{"compound": "Ruddlesden-Popper-type Sr4Ti3O10", "system": "(001) film clamped to the lattice of LaNiO3, space group Cmce", "method": "PBEsol", "remark": "not checked against measurements; the Ruddlesden-Popper cell can't hold tilts that may lower it", "strain energy relative to the stress-free cell [meV per formula unit]": 221.7, "mean in-plane stress (positive if tensile) [GPa]": -7.0, "imposed biaxial strain (positive if tensile) [%]": -2.34}